First-principles data

At the r2SCAN level, Ca2Pt3O8 (C2/m, monoclinic) (at 300 K) shows a lattice thermal conductivity along the a axis within a single 100 nm grain of 5.6 W m-1 K-1, an intragrain lattice thermal conductivity along b for a grain size of 100 nm of 11 W m-1 K-1 and an intragrain lattice thermal conductivity along c for a grain size of 100 nm of 12 W m-1 K-1.

At the r2SCAN level, CaGa2As2 (P6_3/mmc, hexagonal) (at 600 K) shows a lattice thermal conductivity along the a axis within a single 100 nm grain of 3.0 W m-1 K-1, an intragrain lattice thermal conductivity along b for a grain size of 100 nm of 3.0 W m-1 K-1 and an intragrain lattice thermal conductivity along c for a grain size of 100 nm of 2.1 W m-1 K-1.

According to r2SCAN+U, MgCrF4 (C2/c, monoclinic) (at 600 K) has a lattice thermal conductivity along the a axis within a single 100 nm grain of 2.8 W m-1 K-1, an intragrain lattice thermal conductivity along b for a grain size of 100 nm of 1.2 W m-1 K-1 and an intragrain lattice thermal conductivity along c for a grain size of 100 nm of 2.8 W m-1 K-1.

At the r2SCAN+U level, Mg4NiO5 (C2/m, monoclinic) (at 300 K) shows a lattice thermal conductivity along the a axis within a single 100 nm grain of 13 W m-1 K-1, an intragrain lattice thermal conductivity along b for a grain size of 100 nm of 18 W m-1 K-1 and an intragrain lattice thermal conductivity along c for a grain size of 100 nm of 12 W m-1 K-1.